Simulation summary

Compound & Symmetry & Case & Method & Remark & (V − V$_0$)/V$_0$ [%] \\
\hline
Sr$_2$ZrNbO$_6$ & P4/mmm, #123 & external pressure of 12 GPa & DFT-PBEsol & - & -5.841 \\
CoCuIn2 & P-6m2 & at 9 GPa & DFT-PBEsol & - & -7.256 \\
Sr$_2$HfTiO$_6$ & P4/mmm, #123 & external pressure of 6 GPa & DFT-PBEsol & - & -3.072 \\
hcp rhodium metal & - & external pressure of 6 GPa & DFT-r2SCAN & - & -2.011 \\
wurtzite aluminum nitride & - & external pressure of 12 GPa & DFT-PBE & - & -5.424 \\
FePSe3 & R-3 & at 3 GPa & PBE+D3(BJ) & doubtful & -6.394 \\
ZnSiPBi & R3m, #160 & external pressure of 0.5 GPa & DFT-PBE & - & -1.010 \\
simple cubic antimony & - & external pressure of 3 GPa & DFT-r2SCAN & doubtful: the k-mesh, or the interpolation on it, may be too coarse & -5.084 \\
SnGe & P6$_3$mc, #186 & external pressure of 0.5 GPa & DFT-PBEsol & - & -0.928 \\
Ti$_2$Ga & P6$_3$/mmc, #194 & external pressure of 7.5 GPa & DFT (LDA) & - & -4.719 \\
MgCuZn$_4$O$_6$ & P3m1, #156 & external pressure of 2 GPa & DFT-PBE & - & -1.512 \\
Cd$_5$HgSe$_6$ & P$\bar{3}$m1, #164 & external pressure of 1 GPa & DFT-PBEsol & - & -1.367 \\